Computed values

## calcite-type CO<sub>3</sub>Zn, +1.5% (10-10) biaxial strain
HSE06@PBE results
theoretical energy band gap: 5.51 eV

## AlSnSr [P-6m2], with the lattice vectors of SrAlGe
PET-OMat-S (machine-learned potential) results
lowest Γ-point phonon frequency excluding acoustic modes (imaginary reported as negative): -62.84 1/cm

## PRe<sub>3</sub> [I-42m]
PBEsol results
electronic density of states near the Fermi level (within about 0.4 eV): 0.607 states/eV per atom

## GaO<sub>8</sub>P<sub>2</sub>Sc [P-4], -1% (001) biaxial strain
PBE results
electron band mass: 0.70 m_0

## Ge<sub>3</sub>Sn [P3m1], uniaxial [0001] strain of +1.2%
HSEsol results
remark: doubtful: the step to a band edge, which was taken from another method's bands, may not hold here
theoretical energy band gap: 0.00 eV

## NbW [Pm-3m], pressurized to 4 GPa
LDA results
electronic density of states near the Fermi level (within about 0.2 eV): 0.511 states/eV per atom
Fermi-surface average of v<sub>F</sub>: 9.225 10⁵ m/s

## C<sub>2</sub>GeSi [P-4m2]
PBE results
volume: 11.3 Å³/atom

## MoSi2C3 [Imm2]
LDA results
electronic density of states near the Fermi level (within about 0.2 eV): 0.473 states/eV per atom